{"compound": "Sc2GaN3", "space_group": "P-3m1", "system": "(0001) plane strained biaxially by -1.2%", "method": "PET-MAD-S 1.6 (machine-learned potential)", "strain energy [meV per atom]": 5.128, "⟨σ∥⟩ (tension positive) [GPa]": -6.565}
{"compound": "Mo6PtAl", "space_group": "Pm-3", "system": "-1.5% uniaxial strain parallel to [110]", "method": "EAM (force field)", "strain energy [meV per atom]": 2.884, "longitudinal stress in uniaxial tension (+) or compression (−) [GPa]": -3.771}